- monoclinic NbTaNa2Se3Te (Cm): DFT (PBEsol) energy relative to the composition-weighted average of Na2Nb2Se3Te and Na2Ta2Se3Te in their P3m1 forms -1.335 meV per atom